DFT results

[r²SCAN] CrCo2In (I4/mmm): density of states within about 0.4 eV of the Fermi level = 1.050 states/eV per atom, spin polarisation near the Fermi level = 16.67 %, largest spin moment on one atom = 2.190 μB